Simulation summary

Crystal & Symmetry & Functional & Result \\
\hline
monoclinic Tl2CeP2S7 & P21/c & r²SCAN+rVV10 shifted to the HSE06 gap & zero-frequency electronic refractive index 2.24; high-frequency dielectric constant 5.00; refractive index n (λ = 589 nm) 2.30; Δn(λ → ∞) 0.103; optical birefringence at 589 nm 0.113; Abbe no. 26 \\
monoclinic Sr2H3B5O11 & C2 & r²SCAN shifted to the HSE06 gap & zero-frequency electronic refractive index 1.61; high-frequency dielectric constant 2.59; refractive index n (λ = 589 nm) 1.62; Δn(λ → ∞) 0.044; optical birefringence at 589 nm 0.045; Abbe no. 85 \\
AgCuNiF6 & P-31c & r²SCAN+U shifted to the HSE06 gap & zero-frequency electronic refractive index 2.64; high-frequency dielectric constant 6.97; refractive index n (λ = 589 nm) 0.00; Δn(λ → ∞) 0.116; optical birefringence at 589 nm 0.000; direct absorption edge (α = 1 μm⁻¹) 1.19 eV \\
hexagonal PdO2 & P63mc & r²SCAN+rVV10 shifted to the HSE06 gap & zero-frequency electronic refractive index 2.95; high-frequency dielectric constant 8.69; refractive index n (λ = 589 nm) 3.24; Δn(λ → ∞) 0.674; optical birefringence at 589 nm 0.768; Abbe no. 7.9 \\
TlCuPaTe3 & Cmcm & r²SCAN+rVV10 shifted to the HSE06 gap & zero-frequency electronic refractive index 2.93; high-frequency dielectric constant 8.61; refractive index n (λ = 589 nm) 3.30; Δn(λ → ∞) 0.168; optical birefringence at 589 nm 0.260; direct absorption edge (α = 1 μm⁻¹) 1.93 eV \\
triclinic C12H12CuN8 & P-1 & r²SCAN+rVV10 shifted to the HSE06 gap & zero-frequency electronic refractive index 1.88; high-frequency dielectric constant 3.53; refractive index n (λ = 589 nm) 1.96; Δn(λ → ∞) 0.523; optical birefringence at 589 nm 0.592; direct absorption edge (α = 1 μm⁻¹) 2.70 eV \\
tetragonal Hf2Pd2GaSb & I-42d & r²SCAN shifted to the HSE06 gap & zero-frequency electronic refractive index 4.22; high-frequency dielectric constant 17.8; refractive index n (λ = 589 nm) 4.82; Δn(λ → ∞) 0.016; optical birefringence at 589 nm 0.253; direct absorption edge (α = 1 μm⁻¹) 1.10 eV \\
RbPdHCl6 & P-1 & r²SCAN+rVV10 shifted to the HSE06 gap & zero-frequency electronic refractive index 2.15; high-frequency dielectric constant 4.63; refractive index n (λ = 589 nm) 2.51; Δn(λ → ∞) 0.197; optical birefringence at 589 nm 0.371; direct absorption edge (α = 1 μm⁻¹) 2.36 eV \\
monoclinic NaCrW2O8 & P2/c & r²SCAN+U shifted to the HSE06 gap & zero-frequency electronic refractive index 2.14; high-frequency dielectric constant 4.59; refractive index n (λ = 589 nm) 2.21; Δn(λ → ∞) 0.064; optical birefringence at 589 nm 0.073; Abbe no. 24 \\
Tl6Ge2O7 & P-3 & r²SCAN shifted to the HSE06 gap & zero-frequency electronic refractive index 2.10; high-frequency dielectric constant 4.41; refractive index n (λ = 589 nm) 2.23; Δn(λ → ∞) 0.019; optical birefringence at 589 nm 0.025; direct absorption edge (α = 1 μm⁻¹) 3.17 eV \\
monoclinic Cs2Li2SnBr6 & C2/m & r²SCAN+rVV10 shifted to the HSE06 gap & zero-frequency electronic refractive index 1.83; high-frequency dielectric constant 3.36; refractive index n (λ = 589 nm) 1.90; Δn(λ → ∞) 0.043; optical birefringence at 589 nm 0.050; Abbe no. 18 \\
FeWO4Cl & P4/nmm & r²SCAN+U+rVV10 shifted to the HSE06 gap & zero-frequency electronic refractive index 2.00; high-frequency dielectric constant 4.01; refractive index n (λ = 589 nm) 2.08; Δn(λ → ∞) 0.073; optical birefringence at 589 nm 0.094; Abbe no. 16 \\